Calculated properties

interstitial H near the interface of pseudomorphic Ge on Si(001), bonded to 2 Ge (charge +1) or 1 Ge (charge -1), 5.8 Å into Ge from interface 1 | TASK (remark: one site in one model; one charge is only metastable; a charge may be bound only by the small cell; the same calculation in HSE06 missed its lab check) | (0/-1) charge transition level above the Ge VBM -0.26 eV
interstitial hydrogen near the interface between GeO<sub>2</sub> and Ge(110), bonded to 2 Ge (charge +1) or 1 Ge (charge -1), 2.4 Å into Ge from interface 2 | HSE06 (remark: one site in one model; a metastable level; this method missed its lab check) | (0/-1) charge transition level above the Ge VBM 0.11 eV | trap level depth E<sub>c</sub> − E<sub>t</sub> for the 0/-1 transition, relative to E<sub>c</sub> of germanium 0.55 eV | thermodynamic transition level ε(0/-1) relative to the valence band maximum of amorphous GeO<sub>2</sub> 3.52 eV | energy from the 0/-1 transition level up to the amorphous GeO<sub>2</sub> CBM 1.67 eV